{"compound": "RbCuPu2S4", "space_group": "Cmcm", "method": "r²SCAN shifted to the HSE06 gap", "RI at 589 nm (along a)": 3.10, "b-axis refractive index at 589 nm": 2.50, "index of refraction for c-polarized light (589 nm)": 2.76}
{"compound": "ZrCuLiSeS₂", "space_group": "Cmcm", "method": "r²SCAN shifted to the HSE06 gap", "RI at 589 nm (along a)": 3.45, "b-axis refractive index at 589 nm": 2.88, "index of refraction for c-polarized light (589 nm)": 4.17}